Calculated properties

| Compound | Symmetry | Theory | Result |
|---|---|---|---|
| FrGdS4 | P4/nbm | DFT-HSE06 | calculated bandgap 2.07 eV |
| delta-InNi | - | DFT-r2SCAN | interband imaginary permittivity ε″ at 0.5 eV 0.34; interband imaginary permittivity ε″ at 0.75 eV 0.42; interband imaginary permittivity ε″ at 1 eV 2.2; interband imaginary permittivity ε″ at 1.25 eV 4.4; interband imaginary permittivity ε″ at 1.5 eV 6.6; interband imaginary permittivity ε″ at 2 eV 14 |